Computed values

When C24H20Br2N2O4 [P-1] is calculated with r2SCAN+rVV10, the electric field gradient Vzz at N is 11.9 ×10²¹ V/m², the asymmetry parameter η of the N EFG tensor is 0.67, the absolute value of eQV_zz/h at the nitrogen nucleus is 5.87 MHz, the highest-frequency N NQR line is 5.38 MHz, the electric field gradient Vzz at Br is 73.0 ×10²¹ V/m² and the asymmetry parameter η of the Br EFG tensor is 0.08. We ran r2SCAN meta-GGA on BaYAg2 [P4/mmm] and found that its electric field gradient Vzz at Ba is -10.7 ×10²¹ V/m², its asymmetry parameter η of the Ba EFG tensor is 0.00, its absolute value of eQV_zz/h at the barium nucleus is 60.9 MHz, its highest-frequency Ba NQR line is 30.5 MHz, its electric field gradient Vzz at Y is 5.02 ×10²¹ V/m² and its asymmetry parameter η of the Y EFG tensor is 0.00. When Am2TaVO6 [P21/c] is calculated with r2SCAN+U, the electric field gradient Vzz at Ta is -3.40 ×10²¹ V/m², the asymmetry parameter η of the Ta EFG tensor is 0.52, the absolute value of eQV_zz/h at the tantalum nucleus is 261 MHz, the highest-frequency Ta NQR line is 54.3 MHz, the electric field gradient Vzz at V is 0.45 ×10²¹ V/m² and the asymmetry parameter η of the V EFG tensor is 0.94. When BaEr4Si5O17 [P21/m] is calculated with r2SCAN meta-GGA, the electric field gradient Vzz at Ba is 9.81 ×10²¹ V/m², the asymmetry parameter η of the Ba EFG tensor is 0.35, the absolute value of eQV_zz/h at the barium nucleus is 56.0 MHz and the highest-frequency Ba NQR line is 28.6 MHz. We ran r2SCAN meta-GGA on YAgGe2S6 [C2/c] and found that its electric field gradient Vzz at Ag is -13.7 ×10²¹ V/m², its asymmetry parameter η of the Ag EFG tensor is 0.28, its electric field gradient Vzz at Y is -1.61 ×10²¹ V/m², its asymmetry parameter η of the Y EFG tensor is 0.73, its electric field gradient Vzz at Ge is -3.06 ×10²¹ V/m² and its asymmetry parameter η of the Ge EFG tensor is 0.41. We ran r2SCAN meta-GGA on La3Ag2Zn2Si4 [Immm] and found that its electric field gradient Vzz at Ag is -3.29 ×10²¹ V/m², its asymmetry parameter η of the Ag EFG tensor is 0.47, its electric field gradient Vzz at Zn is 2.96 ×10²¹ V/m², its asymmetry parameter η of the Zn EFG tensor is 0.66, its absolute value of eQV_zz/h at the zinc nucleus is 8.72 MHz and its highest-frequency Zn NQR line is 2.44 MHz. When CuCo4GaS8 [F-43m] is calculated with r2SCAN meta-GGA, the electric field gradient Vzz at Cu is 0.00 ×10²¹ V/m², the electric field gradient Vzz at Co is -2.84 ×10²¹ V/m², the asymmetry parameter η of the Co EFG tensor is 0.00, the absolute value of eQV_zz/h at the cobalt nucleus is 28.9 MHz, the highest-frequency Co NQR line is 6.18 MHz and the electric field gradient Vzz at Ga is 0.00 ×10²¹ V/m². When Y2CuAu3 [P4mm] is calculated with r2SCAN meta-GGA, the electric field gradient Vzz at Cu is -1.02 ×10²¹ V/m², the asymmetry parameter η of the Cu EFG tensor is 0.00, the absolute value of eQV_zz/h at the copper nucleus is 5.40 MHz and the highest-frequency Cu NQR line is 2.70 MHz.